* ilmenite-type LiAsO3 (R-3), (11-20) surface, 9.6 Å film: DFT-LDA ionization energy 7.73 eV